Computed values

With DFT-PBEsol, we obtain for NbZrSr<sub>2</sub>O<sub>6</sub> (Fm-3m, #225) a ρ<sub>calc</sub> of 5.608 g cm⁻³, a mean NN distance of 2.182 angstrom, a lattice parameter a of 8.140 angstrom, a mean nearest-neighbour (NN) distance of niobium for a coordination number of 6 of 1.998 angstrom and a mean nearest-neighbour (NN) distance of zirconium for a coordination number of 6 of 2.071 angstrom. With r2SCAN+SOC, we obtain for ThRhAl (P-62m) a theoretical VBM–CBM gap of 0.00 eV. With DFT-r2SCAN, we obtain for CSi5 (Amm2) an enthalpy of formation of 0.30 eV per atom. Calculations on the (100) face of Al<sub>3</sub>Ga<sub>2</sub>P<sub>2</sub>As<sub>3</sub> (Imm2, #44) (slab thickness = 7.9 Å) with PBE+D3 yield a theoretical VBM–CBM gap of 1.09 eV. With DFT-r2SCAN, we obtain for C<sub>N</sub> in a sheet of BN (substitution level 1/16) a substitution energy of 4.26 eV. Calculations on the (010) surface of HfCoNiSi2 (C2/m) (5.5 Å film) with DFT-r2SCAN yield a near-Fermi-level density of states (DOS, window half-width ≈ 0.2 eV) of 0.829 states/eV per atom. With PBE+D3(BJ), we obtain for Zn<sub>3</sub>CdSeS<sub>2</sub>Te (Pmm2, #25) an enthalpy of mixing ΔH<sub>mix</sub> from the Pmm2 end members CdZn<sub>3</sub>Se<sub>3</sub>Te and CdZn<sub>3</sub>S<sub>3</sub>Te of 4.289 meV/atom. With SevenNet-l3i5 (machine-learned potential), we obtain for the (100) surface of tetragonal SrTiO3 (I4/mcm) (10.9 Å film) a surface energy σ of 0.90 J m-2. With DFT-PBEsol, we obtain for the (110) face of Sn<sub>4</sub>PbSe<sub>5</sub> (I4/mmm, #139) (slab thickness = 12.0 Å) an E<sub>vac</sub> − E<sub>CBM</sub> of 3.70 eV. With DFT-PBE, we obtain for Al<sub>12</sub>Mo (Im-3, #204) a near-Fermi-level density of states (DOS, window half-width ≈ 0.4 eV) of 0.335 states/eV per atom. Calculations on the (100) face of ZrTiO<sub>4</sub> (P-42<sub>1</sub>m, #113) (slab thickness = 4.8 Å) with vdW-DF-cx yield an E<sub>vac</sub> − E<sub>CBM</sub> of 4.01 eV. With DFT-r2SCAN, we obtain for a nanosheet of WSSe (R3m, #160) (2-layer stack) (remark: doubtful) an E<sub>vac</sub> − E<sub>CBM</sub> of 3.34 eV. Calculations on Mo<sub>3</sub>W<sub>2</sub>Ta (Cmm2, #35) with vdW-DF-cx (remark: doubtful: it includes the strain energy of another functional's geometry) yield an enthalpy of formation of -0.04 eV per atom. With DFT-PBE, we obtain for a neutral O interstitial in MnZn4Te5 (Cm) (30-atom cell) a M<sub>tot</sub> per cell of 15 μB and a largest atomic spin magnetic moment of 4.261 μB. With DFT-PBE, we obtain for ZrHfN<sub>2</sub> (Pmmn, #59) a volume of 12.0 A^3/atom. With DFT-PBEsol, we obtain for Ni<sub>4</sub>Ir<sub>2</sub>FeGe (Pmmm, #47) ((100) biaxial strain ε<sub>∥</sub> = -0.5%, ordered-cell indexing) a near-Fermi-level density of states (DOS, window half-width ≈ 0.4 eV) of 0.946 states/eV per atom, a spin polarisation near the Fermi level of -16.87 % and a largest atomic spin magnetic moment of 2.842 μB.